crystal & symmetry & functional & Fermi-level DOS including spin-orbit effects [per eV per atom] & cohesive energy with SOC [eV/atom] \\
\hline
Zr3RuIr2 & Cmmm & DFT (r2SCAN) & 0.67 & 6.74 \\